* MgNi6As2P2 in Amm2, no. 38: HSE06 (remark: doubtful: it includes the strain energy of another functional's geometry) energy relative to the composition-weighted average of MgNi6As4 and MgNi6P4 in their P-6m2 forms -3.095 meV/atom